fluorinated monoclinic HfO2(-111), with 18.3 F per nm², Hf atom (in HfI3; bonded to 3 I, and to 3 F of the surface) of reacted HfI4 (split into HfI3 (on F) and I (on Hf)), coverage 0.76 per nm² | HSE06 ΔSCF on r2SCAN+rVV10 geometries (remark: its lab check passed, but had no case like this; the surface is metastable, as it has a lower form; other products may be lower; less sure for a transition metal in a compound) | Hf 4f7/2 chemical shift referenced to the substrate's own Hf 4f7/2 line -0.73 eV